Calculated properties

[r2SCAN+U] Cr3 Mg1 O24 S6 [R3]: valence-band effective DOS at room temperature = 5.7e+20 cm⁻³, energy separation to the next valence band of the same spin = 0.04 eV, E_VBM − E_VBM(opposite spin) = 0.59 eV
[r2SCAN+U] Cr3 Li4 Mn1 O16 P4 [Pm]: valence-band effective DOS at room temperature = 3.4e+20 cm⁻³, energy separation to the next valence band of the same spin = 0.17 eV, E_VBM − E_VBM(opposite spin) = 0.02 eV
[r2SCAN+U] β-CrAsO4: valence-band effective DOS at room temperature = 1.9e+20 cm⁻³, energy separation to the next valence band of the same spin = 0.00 eV, E_VBM − E_VBM(opposite spin) = 1.03 eV
[r2SCAN+rVV10] Li2NpPuBr8 (lithium neptunium plutonium bromide) [P-1]: valence-band effective DOS at room temperature = 3.1e+20 cm⁻³, energy separation to the next valence band of the same spin = 0.05 eV, E_VBM − E_VBM(opposite spin) = 1.74 eV